DFT results

When the Fe–Ca complex (Fe_{Ga}–Ca_{Ga}) in wurtzite GaN (P63mc) (charge 0, spin 2, about Cs symmetry, nucleus: Ga with 4 N at 1.94 to 1.97 Å, 3.16 Å from the atom with the most spin, mean of 2 alike) is calculated with r²SCAN on HSE06 geometries (remark: the isotropic part lacks core polarization; in a test radical the isotropic part was over 25% off the all-electron value), the ⁶⁹Ga isotropic hyperfine coupling is 10.8 MHz and the ⁶⁹Ga anisotropic hyperfine parameter b (A∥ = a + 2b) is 1.20 MHz.